double perovskite PtMgLa2O6
functional: DFT (r2SCAN)
mean La Bader volume: 17.6 Å^3
mean Mg Bader volume: 4.4 Å^3
mean Pt Bader volume: 12.0 Å^3
mean O Bader volume: 12.2 Å^3

ZrTi5Ru6 [Immm]
functional: DFT (r2SCAN)
mean Zr Bader volume: 12.1 Å^3
mean Ti Bader volume: 9.3 Å^3
mean Ru Bader volume: 20.1 Å^3

Sr2PtCuGa4 [Amm2]
functional: DFT (r2SCAN)
mean Sr Bader volume: 19.8 Å^3
mean Pt Bader volume: 26.0 Å^3
mean Cu Bader volume: 17.6 Å^3
mean Ga Bader volume: 21.7 Å^3

Ti2Co2Zn [P4/mbm]
functional: DFT (r2SCAN)
mean Ti Bader volume: 9.9 Å^3
mean Co Bader volume: 16.0 Å^3
mean Zn Bader volume: 15.6 Å^3